First-principles data

r²SCAN run on orthorhombic ZnCaBaF6 (Imma) finished: calculated minimum direct band gap = 5.55 eV
r²SCAN run on monoclinic Pt3Ca3Ge (C2/m) finished: DOS(E_F) = 0.39 per eV per atom
r2SCAN+rVV10 run on monoclinic TiK2Sb2Se6 (C2/m) finished: effective mass of electrons = 2.80 m_e
r²SCAN run on monoclinic HfSc2YAs4 (P2/m) finished: average volume per atom = 21 Å³ per atom
r2SCAN+rVV10 run on orthorhombic BiAuRb2 (Cmcm) finished: Rb 4p electron count per atom (filled states) = 6.0, occupied Rb 4p band center relative to the valence band maximum = -12.20 eV, Au 5d electron count per atom (filled states) = 9.8, occupied Au 5d band center relative to the valence band maximum = -3.57 eV, Bi 6s electron count per atom (filled states) = 1.8, occupied Bi 6s band center relative to the valence band maximum = -10.10 eV
r2SCAN+rVV10 run on rhombohedral InLaNa2I6 (R3) finished: average QTAIM atomic volume of Na = 10.2 Å³, average QTAIM atomic volume of La = 23.4 Å³, average QTAIM atomic volume of In = 32.2 Å³, average QTAIM atomic volume of I = 55.3 Å³
r²SCAN run on La3Rh2Al9 (Immm) finished: shortest Rh–Al distance = 2.56 angstrom, first-neighbor distance r(Al–Al) = 2.63 angstrom, shortest La–Rh distance = 3.18 angstrom, shortest La–Al distance = 3.20 angstrom
r²SCAN run on tetragonal Zn8Fe4Sc (I4/mmm) finished: ħω_p (intraband, unscreened) = 2.94 eV, energy of the lowest plasmon mode = 13.66 eV, absorptance averaged over the solar spectrum in the opaque limit = 42 %, luminous transmittance of a 10 nm thick film = 20 %, width of the photon-energy range with hyperbolic dispersion = 0.00 eV, interband ε_2 averaged over 800–2500 nm = 37
r²SCAN run on Ta2NbMn3 (P4/mmm) finished: imaginary part of the interband dielectric function at 3 eV = 28, imaginary part of the interband dielectric function at 5 eV = 16
r²SCAN run on monoclinic KRb3Cs2F6 (C2/m) finished: average QTAIM atomic volume of Cs = 34.6 Å³, average QTAIM atomic volume of Rb = 26.7 Å³, average QTAIM atomic volume of K = 21.3 Å³, average QTAIM atomic volume of F = 18.5 Å³
r²SCAN run on Ca2RhPd3Sn4 (P-4m2) finished: stiffness matrix element C11 = 106 GPa, stiffness matrix element C12 = 58.8 GPa, stiffness matrix element C13 = 85.6 GPa, stiffness matrix element C33 = 135 GPa, stiffness matrix element C44 = 26.7 GPa, stiffness matrix element C66 = 18.0 GPa
r²SCAN run on orthorhombic Rb3O4F (Immm) finished: calculated bandgap energy = 0.4 eV
r²SCAN run on tetragonal ordered YAs0.5P0.5 (P4/mmm) finished: shear modulus μ = 60.7 GPa, E-modulus = 147 GPa, Poisson ratio = 0.21, crystallographic density D_x = 4.94 g/cm^3, inverse volume compressibility = 85.5 GPa, A^U = 0.38
r²SCAN run on orthorhombic GaInMgO4 (Imma) finished: effective electron mass in the a direction = 0.27 m_e, electron m* (∥ c) = 0.27 m_e, effective mass of electrons along the crystallographic b axis = 0.28 m_e
HSE06 run on tetragonal MnLiF4 (I4_1md) finished: max. abs. magnetic moment per Mn atom (within atomic spheres) = 3.29 μ_B
r²SCAN run on tetragonal Co4MnHf5 (P4/mmm) finished: density of states at the Fermi energy including spin-orbit interaction = 0.45 per eV per atom, cohesive energy with SOC = 5.53 eV/atom
r²SCAN run on BaAg2IrF8 (P2/m) finished: valence-band separation E_v1 − E_v2 within the VBM spin channel = 0.12 eV
r²SCAN run on monoclinic Fe3MnP2 (Pm) finished: magnetization M = 1.4 μB/atom
r²SCAN run on tetragonal InAu4Ag4 (I4/mmm) finished: In 5p electron count per atom (filled states) = 2.6, normalized first moment of the occupied In 5p projected density of states about E_F = -3.76 eV
r2SCAN+U+rVV10 run on HgFe2Br8 (C2/m) finished: average QTAIM atomic volume of Hg = 21.1 Å³, average QTAIM atomic volume of Fe = 12.3 Å³, average QTAIM atomic volume of Br = 37.0 Å³
r2SCAN+rVV10 run on orthorhombic TiZnCs2Se4 (Fddd) finished: Cs 5p electron count per atom (filled states) = 6.0, occupied Cs 5p band center relative to the valence band maximum = -7.77 eV, Zn 3d electron count per atom (filled states) = 10, occupied Zn 3d band center relative to the valence band maximum = -6.24 eV, Ti 3d electron count per atom (filled states) = 2.8, occupied Ti 3d band center relative to the valence band maximum = -1.67 eV
r²SCAN run on hexagonal TiScSi (P-62m) finished: C_abs/V of a small sphere in water (400–700 nm) = 15 μm²/μm³, C_abs/V of a small sphere in water (700–1350 nm) = 5.6 μm²/μm³
r²SCAN run on tetragonal RhGeO4 (I4_1md) finished: imaginary part of the interband dielectric function at 0.5 eV = 13, imaginary part of the interband dielectric function at 0.75 eV = 13, imaginary part of the interband dielectric function at 1 eV = 8.8, imaginary part of the interband dielectric function at 1.25 eV = 5.2, imaginary part of the interband dielectric function at 1.5 eV = 2.4, imaginary part of the interband dielectric function at 2 eV = 2.5
r²SCAN run on hexagonal Al2SrO4 (P6_3) finished: bandgap pressure coefficient α_P = 56.2 meV/GPa, calculated volumetric deformation potential of the energy gap = -4.88 eV, calculated volume deformation potential of the minimum direct band gap = -4.88 eV, inverse volume compressibility = 86.9 GPa
r2SCAN+rVV10 run on orthorhombic PtKRbP2 (Cmcm) finished: effective electron mass in the a direction = 0.49 m_e, electron m* (∥ c) = 2.0 m_e, effective mass of electrons along the crystallographic b axis = 4.5 m_e
r²SCAN run on Sc5MgGa4 (P4/mmm) finished: ω_p = 2.96 eV, rms Fermi velocity ⟨v_F²⟩^(1/2) = 3.57 ×10⁵ m/s, product of electrical resistivity ρ and carrier mean free path λ = 22.1 ×10⁻¹⁶ Ω m², lowest plasma frequency ω_p = 2.04 eV, Drude plasma energy (maximum over directions) = 3.33 eV, resistivity × MFP along the best axis = 17.4 ×10⁻¹⁶ Ω m²
r²SCAN run on hexagonal PtSi (P6_3/mmc) finished: L* (CIELAB colour) = 76, CIE a* = -2, b* coordinate in CIELAB colour space = -1, C* = 2
r²SCAN run on tetragonal Fe4TiSi2 (P4_2/mnm) finished: magnetic moment at the Ti site = -0.25 μ_B, magnetic moment at the Fe site = 2.37 μ_B, magnetic moment at the Si site = -0.06 μ_B
r2SCAN+rVV10 run on monoclinic Pa2IBr8 (C2/m) finished: average QTAIM atomic volume of Pa = 20.2 Å³, average QTAIM atomic volume of I = 52.7 Å³, average QTAIM atomic volume of Br = 39.9 Å³
r2SCAN+rVV10 run on triclinic C6H4CuN5 (P-1) finished: bandgap pressure coefficient α_P = -14.2 meV/GPa, calculated volumetric deformation potential of the energy gap = 0.25 eV, calculated volume deformation potential of the minimum direct band gap = 0.56 eV, inverse volume compressibility = 18.0 GPa
r2SCAN+rVV10 run on triclinic C19H16N2O2S (P-1) finished: average QTAIM atomic volume of C = 9.8 Å³, average QTAIM atomic volume of H = 6.5 Å³, average QTAIM atomic volume of O = 15.5 Å³, average QTAIM atomic volume of N = 13.1 Å³, average QTAIM atomic volume of S = 26.1 Å³
r²SCAN run on monoclinic In3Ag2La (C2/m) finished: electric field gradient V_zz at La = -4.58 ×10²¹ V/m², quadrupole asymmetry parameter for lanthanum = 0.92, magnitude of e²qQ/h at the La site = 22.8 MHz, highest pure quadrupole resonance frequency of lanthanum = 4.44 MHz